Calculated properties

When rhombohedral InAlO3 (R3, No. 146) is calculated with HSE06, the computed widest gap near the Fermi level is 4.340 eV and the computed gap between filled and empty levels is 4.340 eV. We ran MS0 on an I dopant on a Te site (site 6 of 7) in trigonal Zr3TiSeTe7 (P3m1, No. 156) (1 in 21) (remark: doubtful: it includes the strain energy of another functional's geometry) and found that its substitution energy is -0.25 eV. We ran r2SCAN+D4 on the (001) monoclinic dibarium trisilicate surface (P21/c, No. 14) (13.9 Å film) and found that its ionization energy is 3.65 eV. We ran r²SCAN on the (10-10) surface of Ti2Ge (P-62m) (11.9 Å film) and found that its surface energy is 2.28 J/m2. When Sr2SO5 (C2) is calculated with PBEsol, the bulk modulus is 60 GPa. When a neutral C interstitial in MgIn2Bi (P4/mmm) (32-atom cell) is calculated with HSE06, the density of states within about 0.4 eV of the Fermi level is 0.364 states/eV per atom. When a (100) film of ZrCo2P2 (about 7 Å thick (on the ordered crystal's own axes), with Cu for the outermost Co) is calculated with r²SCAN, the density of states within about 0.2 eV of the Fermi level is 0.528 states/eV per atom. We ran LDA on Sr2Pd5AuGa2 (P4mm) and found that its density of states within about 0.4 eV of the Fermi level is 0.355 states/eV per atom. When rhombohedral Mn2Fe2Ni3 (R3m, No. 160) is calculated with optPBE-vdW (remark: doubtful: it includes the strain energy of another functional's geometry), the energy of formation is 0.12 eV/atom. We ran HSE06 on the (10-10) hexagonal Ba2SrAu6 surface (P6/mmm, No. 191) (7.1 Å film) (remark: doubtful) and found that its work function is 3.04 eV. We ran r2SCAN+D3(BJ)-ATM on a neutral missing Ag atom in tetragonal Ru6IrAg (P4/mmm, No. 123) (32-atom cell, from the pure elements) and found that its defect formation energy is 1.38 eV. We ran PBEsol on the (110) tetragonal HfTiCu surface (P4/nmm, No. 129) (6.5 Å film) and found that its work function is 4.02 eV. We ran PBEsol on monoclinic KGeF3 (P21/m, No. 11) and found that its bulk modulus is 14 GPa. We ran r²SCAN on a Pt dopant on a Mg site in cubic magnesium peroxide (Pa-3, No. 205) (12.5% Pt) (remark: doubtful: the cells may differ in a second way, such as a distortion that only some of them made, so their differences needn't come from the stated change) and found that its mean distance from the doped site to its 6 nearest neighbours is 2.020 Å and its change in volume per atom is 3.229 %. We ran HSE06 on a neutral H interstitial in MgZn2SeTe2 (P3m1) (24-atom cell) (remark: doubtful) and found that its net spin moment of the cell is 0.000 μB and its largest spin moment on one atom is 0.000 μB. We ran r²SCAN on monoclinic AuIn8Bi2 (C2/m, No. 12) (remark: doubtful: it includes the strain energy of another functional's geometry) and found that its energy of formation is -0.03 eV/atom. We ran PET-OMat-S (machine-learned potential) on orthorhombic TiRh3Au5 (Imm2, No. 44) and found that its energy of formation is -0.16 eV/atom. We ran PET-OMAD-S+D3(BJ) (machine-learned potential) on monoclinic TaMoReS6 (Cm, No. 8) (remark: without LO-TO splitting) and found that its top optical phonon is 432 cm-1. When the (110) surface of HfAu2Zn (Fm-3m) (6.9 Å film) is calculated with r2SCAN+SOC, the surface energy is 1.44 J/m2. We ran SCAN+rVV10 on BaSr2CaO4 (P4/mmm) and found that its volume is 17.5 Å³/atom. When the (001) monoclinic Y2OS2 surface (P21/c, No. 14) (6.7 Å film) is calculated with HSE06, the ionization energy is 6.63 eV. When hexagonal LaIrSn (P-62m, No. 189) is calculated with optB86b-vdW, the density of states within about 0.2 eV of the Fermi level is 0.659 states/eV per atom. We ran r2SCAN+D3(BJ) on triclinic Cs6Na3Ir3O2Cl16 (P1, No. 1) (middle pair) and found that its net spin moment of the cell is 2 μB, its largest spin moment on one atom is 0.487 μB and its interaction energy of the pair (negative for attraction) is -0.035 eV. When monoclinic Li2NbO3 (C2/m, No. 12) is calculated with SevenNet-0 (machine-learned potential), the shear modulus (Hill average) is 43.38 GPa, the Young's modulus (Hill average) is 111.0 GPa, the Poisson's ratio (Hill average) is 0.280, the longitudinal speed of sound in a polycrystal is 5.761 km/s, the transverse speed of sound in a polycrystal is 3.186 km/s and the elastic Debye temperature is 490.1 K. When a Cr dopant on a Mg site in orthorhombic magnesium tetraboride (Pnma, No. 62) (1 in 8) is calculated with r²SCAN (remark: doubtful: the moment doesn't fit the electron count, so bands are partly filled on this k-mesh), the net spin moment of the cell is 4.222 μB and the largest spin moment on one atom is 3.515 μB. We ran HSE06 on neutral antisite Mn on the Pt sublattice in rhombohedral Nb2Mn3Pt (R-3m, No. 166) (24-atom cell) and found that its density of states within about 0.4 eV of the Fermi level is 0.591 states/eV per atom, its spin polarisation near the Fermi level is 6.00 % and its largest spin moment on one atom is 3.439 μB. We ran SG4 on a sheet of Ge2STe (Pmc21) (4 layers) (remark: doubtful: the result may have an error that comes from the set-up or the analysis) and found that its mean electron mass is 0.52 m_e. We ran PBEsol on P substituting for Se (next to 2 Mo and 1 Zr) in a sheet of ZrMoSe4 (1 in 24) (remark: doubtful: a missing or small moment may come from starting with too little spin, or none) and found that its work function is 5.38 eV. When NaC (Immm) is calculated with r²SCAN, the computed band gap is 3.79 eV. We ran PBEsol on orthorhombic Mg2Cd2ZnS5 (Imm2, No. 44) (remark: without LO-TO splitting) and found that its top optical phonon is 395 cm-1. We ran PBEsol on a neutral missing Ca atom (next to 6 Ca and 9 Ga) in monoclinic Ca3Ga5 (P21/m, No. 11) (32-atom cell, Ga-rich) and found that its defect formation energy is 0.96 eV. We ran r²SCAN on the (10-11) surface of Mo6Cr7 (R-3m) (4.1 Å film) (remark: doubtful) and found that its surface energy is 2.95 J/m2.